DFT results

clean Cu(111), ordered monolayer of the thiol C12H23F3S (R-SH → RS* + ½ H2, R = 12,12,12-trifluorododecyl), 4.55 molecules per nm², 1 per cell; r2SCAN+rVV10 on rev-vdW-DF2 geometries (remark: this kind of calculation missed its lab check; without the metal adatoms that real thiolates bind; such changes were mostly too negative); change in work function on coating 0.06 eV